First-principles data

BaSrMgH₆ (#156) was studied in DFT-PBEsol, where its isotropic shear modulus μ (Hill approximation) equals 36.28 GPa, its Young's modulus E in the Hill approximation equals 85.81 GPa, its elastic stiffness constant C11 equals 95.64 GPa, its elastic stiffness constant C12 equals 16.07 GPa and its elastic stiffness constant C13 equals 23.72 GPa.
BaGaGeF (#129) was studied in SG4, where its ΔE_f equals -1.69 eV/atom.
In₃GaP₄ (#38) ((001) biaxial strain, ε = +2.25%) was studied in DFT-PBEsol, where its V/N equals 24.5 Å3/atom.
Within DFT-PBEsol, B₇AlAs₂Sb₆ (#6) is found to have a V/N of 18.0 Å3/atom.
Within DFT-r2SCAN, Cs3Rb2AuBiSb (R3m) is found to have a ΔE_f of -0.59 eV/atom.
Within MACE-MPA-0 (machine-learned potential), GdNi₂P₂ (#139) (under uniaxial strain of +1.6% in the [100] direction) is found to have a V/N of 14.5 Å3/atom.
Ge₄STe₃ (#160) ((0001) biaxial strain, ε = -0.5%) was studied in OFR2, where its V/N equals 25.4 Å3/atom.
Within vdW-DF-C09, Sc₄In₃N₇ (#139) (ordered, space group I4/mmm, 19% unlike pairs) (remark: doubtful: it includes the strain energy of another functional's geometry) is found to have a ΔE_f of -1.44 eV/atom.